When BaCaMg₄Sb₂Bi₂ [#8] is calculated with r2SCAN+D3(BJ) (remark: doubtful: it includes the strain energy of another functional's geometry), the formation energy is -0.82 eV per atom.